{"formula": "Co₂Y₃Ge₇", "sg": "Cmmm", "xc": "r²SCAN", "absorption of a small sphere in water (400 to 700 nm) [μm²/μm³]": 12, "absorption of a small sphere in water (700 to 1350 nm) [μm²/μm³]": 5.3}
{"formula": "TcZn₂Br₈", "sg": "C2/m", "xc": "r²SCAN+rVV10", "formation energy [eV/atom]": -0.75}
{"formula": "Ga₃Pd₄Si", "sg": "R3", "xc": "r²SCAN", "mean Bader charge (Pd) [e]": -0.55, "mean Bader charge (Ga) [e]": 0.56, "mean Bader charge (Si) [e]": 0.54}
{"formula": "Ag₂SrF₆", "sg": "P2₁/m", "xc": "r²SCAN", "mean spins with what they induce (Ag) [μB]": 1}
{"formula": "VZrO₄", "sg": "I4₁md", "xc": "r²SCAN+U", "hole mass (in the ab plane) [m_e]": 2.0, "hole mass (along c) [m_e]": 3.0}
{"formula": "Pd₅Rh₄V₄", "sg": "I4/m", "xc": "r²SCAN", "magnetic moment [μB/atom]": 0.26}
{"formula": "VZn7", "sg": "Fm-3m", "xc": "r²SCAN", "log moment slope with log volume": 4.58, "hydrostatic bulk modulus [GPa]": 85.6}
{"formula": "Ti₃ZrCa₄Si₄O₂₀", "sg": "P-1", "xc": "r²SCAN", "electron density of states mass [m_e]": 5.0, "effective density of conduction states at 300 K [per cm³]": 2.8e+20, "distance to the next conduction band [eV]": 0.00, "hole mass [m_e]": 4.7, "hole density of states mass [m_e]": 6.0, "effective density of valence states at 300 K [per cm³]": 3.7e+20}